{"compound": "CaHf2N3", "space_group": "P63/mmc", "method": "PBEsol", "volume [Å³/atom]": 12.4}
{"compound": "RaGaGeH", "space_group": "P3m1, #156", "method": "r2SCAN", "D_calc [g/cm³]": 6.75, "decomposition energy (negative if stable) [meV atom⁻¹]": -10, "cohesive energy [eV atom⁻¹]": 3.15}
{"compound": "Ba2PtTe", "space_group": "Fm-3m, #225", "method": "r2SCAN+rVV10", "lowest optic-mode frequency ω_opt,min [cm^-1]": 28, "maximum zone-center phonon frequency with LO-TO splitting [cm^-1]": 138}
{"compound": "CsTaO3", "space_group": "R3m, #160", "method": "r2SCAN", "D_calc [g/cm³]": 8.12}
{"compound": "β-SbBr3", "method": "r2SCAN+rVV10", "D_calc [g/cm³]": 4.51, "cohesive energy [eV atom⁻¹]": 2.47, "observed": "SbBr3 (phase not stated): density 4.35 g/cm³ (298 K), cohesive energy 2.25 eV per atom (heats of formation)"}
{"compound": "Bi2ZrO4Cl2", "space_group": "P4/mmm, #123", "method": "r2SCAN, of the electrons alone", "linear birefringence": 0.423, "optical index n": 2.175}
{"compound": "MgSO4·H2O", "space_group": "C2/c, #15", "system": "gap: G0W0", "method": "the Bethe-Salpeter equation (on r2SCAN's bands, from G0W0's gap)", "computed E_opt (lowest bright exciton, QP gap from G0W0) [eV]": 9.14}
{"compound": "TaNbTe2I2", "space_group": "Imm2, #44", "method": "r2SCAN+rVV10", "computed energy gap [eV]": 0.20}
{"compound": "RbCuSe", "space_group": "P63/mmc, #194", "method": "r2SCAN+rVV10", "net magnetic moment μ [Bohr magnetons per atom]": 0.00}
{"compound": "InTeI", "space_group": "P21/c", "method": "rev-vdW-DF2", "computed energy gap [eV]": 1.43}
{"compound": "Ca2Mg2Zn", "space_group": "I4/mmm, #139", "method": "PBEsol", "formation energy from the elements [eV atom⁻¹]": -0.13}
{"compound": "NaY2PS2", "space_group": "P-3m1, #164", "method": "r2SCAN", "D_calc [g/cm³]": 3.59, "decomposition energy (negative if stable) [meV atom⁻¹]": 6, "cohesive energy [eV atom⁻¹]": 5.15}
{"compound": "HfMnB4", "space_group": "Cmmm", "method": "r2SCAN", "volume [Å³/atom]": 8.8}
{"compound": "Ag2ZnSiS4", "space_group": "Pc, #7", "method": "r2SCAN+rVV10", "net magnetic moment μ [Bohr magnetons per atom]": 0.00}
{"compound": "La2ZnGeN4", "space_group": "P21/m, #11", "method": "HSE06", "computed minimum direct band gap [eV]": 1.84}
{"compound": "Pd2AgCd", "space_group": "I4/mmm, #139", "method": "isotropic Eliashberg theory in r2SCAN", "r2SCAN-based critical temperature within the isotropic Migdal–Eliashberg formalism [K]": 0.0}
{"compound": "Cs2MoO2S2", "space_group": "C2/c", "method": "r2SCAN+rVV10", "min ω_opt(Γ) [cm^-1]": 26, "maximum zone-center phonon frequency with LO-TO splitting [cm^-1]": 911}
{"compound": "Pb2HgO3", "space_group": "C2/c, #15", "method": "r2SCAN+rVV10", "decomposition energy (negative if stable) [meV atom⁻¹]": 11}
{"compound": "LiSc(CN2)2", "space_group": "C2/m, #12", "method": "r2SCAN+D4", "formation energy from the elements [eV atom⁻¹]": -0.88}
{"compound": "SrPd2Ge2", "space_group": "I4/mmm", "method": "r2SCAN+rVV10", "net magnetic moment μ [Bohr magnetons per atom]": 0.00}
{"compound": "rocksalt ZrS", "space_group": "Fm-3m, #225", "system": "without spin polarization", "method": "r2SCAN", "D_calc [g/cm³]": 5.74, "DOS at EF [per eV per atom]": 0.663}
{"compound": "PtSnS", "space_group": "Pca21, #29", "method": "r2SCAN+rVV10", "formation energy from the elements [eV atom⁻¹]": -0.68}
{"compound": "Cs2AgPS4", "space_group": "C2", "method": "r2SCAN+rVV10", "formation energy from the elements [eV atom⁻¹]": -0.90}
{"compound": "Pt2As3P", "space_group": "R-3, #148", "method": "r2SCAN", "remark": "without LO-TO splitting", "highest-frequency Γ mode without LO–TO splitting [cm^-1]": 425}